Calculated properties

Q: What does LDA (VWN) give for orthorhombic Y2AlSi2 (Immm, no. 71) (-1% biaxial strain parallel to (001))?
A: The electronic DOS in a window of about ±0.2 eV centered on the Fermi energy is 0.482 states/eV per atom.